DFT results

Nb2Cu2B (space group P21/m) by DFT-r2SCAN → volume 12.9 Å³ per atom
Mg5O3 (space group I4/mmm) by DFT-r2SCAN → magnetic moment 0.00 μB per atom
Ge2O3 (space group P21/c) by r²SCAN+U → volume 12.1 Å³ per atom
InNbO4 (space group Pnc2) by DFT-r2SCAN → formation energy -2.49 eV per atom